DFT results

With r2SCAN meta-GGA, we obtain for a defect pair of a N atom occupying an O lattice site and a N atom occupying an O lattice site in alpha-Al2O3 (charge 0, atom: Al with 4 O at 1.80 to 2.19 Å and 2 N at 1.82 to 1.95 Å, 1.8 Å from the defect) a ground-state Bader charge of Al of 2.48 e and a Bader charge difference Δq of Al (defective minus pristine crystal) of -0.03 e. With r²SCAN on r²SCAN+rVV10 geometries, we obtain for a surface Al atom (bonded to 6 Ni and 4 Al, and to Cl of the adsorbate; level with the adsorbate-free surface's top heavy atom; one of 3 alike) beside reacted PCl3 (split into P (on Al and Ni) and 3 × Cl (on Al and Ni)) on bare NiAl(110) (coverage 1.08 per nm²) (remark: other products may be lower) a ground-state Bader charge of Al of 1.74 e, a Bader charge of Al with the core hole (hole charge included) of 0.25 e and a full span of initial-state Al 2p3/2 XPS shifts within the set of like atoms (highest − lowest) of 0.14 eV. With r2SCAN meta-GGA, we obtain for B on Al's site next to C on N's site in wurtzite AlN (P63mc) (charge -1, atom: Al with 3 N at 1.90 to 1.93 Å and 1 C at 1.94 Å, 1.9 Å from the defect) a ground-state Bader charge of Al of 2.36 e and a Bader charge difference Δq of Al (defective minus pristine crystal) of -0.04 e. Calculations on a surface Al atom (bonded to 6 Ru and 4 Al, and to Cl of the adsorbate; level with the adsorbate-free surface's top heavy atom) beside reacted TiCl4 (split into Cl3Ti (on Al and Ru) and Cl (on Al and Ru)) on clean (110) surface of RuAl (1.00 nm⁻² coverage) with r²SCAN on r²SCAN+rVV10 geometries (remark: other products may be lower) yield a ground-state Bader charge of Al of 1.93 e and a Bader charge of Al with the core hole (hole charge included) of 0.61 e.